Compound	Symmetry	System	Functional	Remark	Result
MnNi	#123	uniaxial strain ∥ [001]: +0.75%	DFT-r2SCAN	-	largest on-site spin moment 3.308 μB
Li2Na2O12V5	#147	-	DFT-r2SCAN	-	largest on-site spin moment 1.650 μB
Mg2YVO6	Cmcm	-	PBE+U	-	largest on-site spin moment 0.000 μB
normal spinel cobalt gallate	-	-	TASK	-	largest on-site spin moment 2.632 μB
CdMn3Se4	#164	P = 1.5 GPa	MS2	-	largest on-site spin moment 4.294 μB
ordered FeS0.5Se0.5	#11	under uniaxial strain of -3% in the [100] direction, other dimensions fixed	DFT-PBE	-	largest on-site spin moment 2.576 μB; strain energy 5.654 meV atom⁻¹; uniaxial normal stress (compression negative) -3.893 GPa
Cs2F5NiRb	#127	-	PBE+U	-	largest on-site spin moment 1.780 μB
AgLiO6V2	#15	-	PBE+U	-	largest on-site spin moment 0.000 μB
Cs2FeMnS4	#44	-1% biaxial strain parallel to (001)	optB88-vdW	not the ground state	largest on-site spin moment 2.214 μB
cubic elpasolite F6KRb2V	-	-	HSE03	-	largest on-site spin moment 1.882 μB
MnTe2Zn	#8	-	WC	-	largest on-site spin moment 4.064 μB
FeNiO4Tl	#62	-	DFT-r2SCAN	-	largest on-site spin moment 4.120 μB
FeInO2	#70	-	DFT-r2SCAN	-	largest on-site spin moment 3.520 μB
BFe3NiSr	#191	-	DFT-PBE	-	largest on-site spin moment 2.190 μB
AsBaBiMn	#139	-	DFT (LDA)	-	largest on-site spin moment 3.671 μB
Ga18Ni3V5	#8	-	DFT-PBE	-	largest on-site spin moment 0.550 μB